DFT results

Calculations on silicon–carbon bond cleavage by the F⁻ ion in water for SiC or SiCO modeled as the cluster SiF₃-CH₂SiH₃ (3 further explicit waters, etchant at 1 mol/L, associative path) with ωB97M-V/SMD//B3LYP-D4 (remark: this method missed its lab check) yield an electronic energy of the reactant complex relative to the separated reactants of -21.2 kJ/mol, an electronic energy of the first intermediate relative to the separated reactants (adduct) of -80.5 kJ/mol, an electronic energy of the second transition state relative to the separated reactants (Si-O forms) of -62.1 kJ/mol, an electronic energy of the second intermediate relative to the separated reactants (adduct) of -71.9 kJ/mol, an electronic energy of the third transition state relative to the separated reactants (Si-C breaks and H transfer) of 43.6 kJ/mol and an electronic energy of the product complex relative to the separated reactants of -169.8 kJ/mol.
Calculations on the hydrolytic cleavage of the Si–O bond in aqueous SiF₃-OH (3 further explicit waters, in pure water, associative path) with ωB97M-V/SMD//B3LYP-D4 (remark: this method missed its lab check) yield an electronic energy of the reactant complex relative to the separated reactants of -32.4 kJ/mol, an electronic energy of the first transition state relative to the separated reactants (Si-O forms) of -27.9 kJ/mol, an electronic energy of the first intermediate relative to the separated reactants (adduct) of -43.4 kJ/mol, an electronic energy of the second transition state relative to the separated reactants (H transfer) of -37.7 kJ/mol, an electronic energy of the second intermediate relative to the separated reactants (adduct) of -52.7 kJ/mol and an electronic energy of the third transition state relative to the separated reactants (H transfer) of -37.2 kJ/mol.